When SrSb2Te4 [P-3m1] is calculated with r²SCAN, the theoretical lowest direct bandgap is 0.29 eV.